First-principles data

At the ωB97M-V/SMD//B3LYP-D4 level, the SiF3-OSi(NH2)3 + HF2⁻ reaction in water (Si–O cleavage, silicon oxynitride cluster model) (associative attack at 1 molar etchant, with 3 more water molecules included explicitly) (remark: this method missed its lab check) shows a contribution of the gas-phase electronic energy to Δ‡G at T = 25 °C of -24.5 kJ mol⁻¹, an implicit-solvent correction to the activation free energy at 25 °C of 89.5 kJ mol⁻¹, a zero-point component ΔE_ZPE of the Gibbs activation energy at 25 °C of -4.9 kJ mol⁻¹, a thermal enthalpy term in the activation free energy at 25 °C of -0.6 kJ mol⁻¹ and a ΔG‡ − ΔH‡ at 25 °C (entropic term, −TΔS‡) of -1.4 kJ mol⁻¹.